compound, space group, method, remark, result
Mg₃TeSe₂, Cc, r2SCAN and r2SCAN+rVV10, signs depend on the cell's orientation, ions' part of the Pockels coefficient (r33) -0.64 pm/V; ions' part of the Pockels coefficient (r11) 0.46 pm/V; ions' part of the Pockels coefficient (r62) -0.51 pm/V; ions' part of the Pockels coefficient (r21) -0.52 pm/V; ions' part of the Pockels coefficient (r42) 0.32 pm/V; ions' part of the Pockels coefficient (r51) 0.34 pm/V
CsLaCdTe₃, Cmcm, r2SCAN+rVV10, -, mean on site force constant (Cs) 23 N/m; mean on site force constant (La) 92 N/m; mean on site force constant (Cd) 74 N/m; mean on site force constant (Te) 75 N/m